DFT results

We ran ωB97X-D3(BJ) on the saddle point for the gas-phase WF5 + H → WF4 + HF abstraction reaction (singlet path) (remark: spin-contaminated) and found that its magnitude of the imaginary frequency is 1797 cm-1, its W-H distance (additional bond between the two reactants) is 2.81 Å, its W-H Mayer bond order (additional bond between the two reactants) is 0.28, its total Hirshfeld charge on the first reactant's atoms is -0.05 e and its magnitude of the net spin population on the first reactant's atoms is 0.55.

We ran optB88-vdW//r²SCAN+rVV10 on the reaction MoF6 → MoF5* + F* (with further changes of bonds) on bare C54-TiSi2(001) (1.57 nm² cell) (remark: not checked against measurements; other bonds change too; the slab has a lower form) and found that its reaction energy (from the separated reactants to the adsorbed products) is -4.94 eV.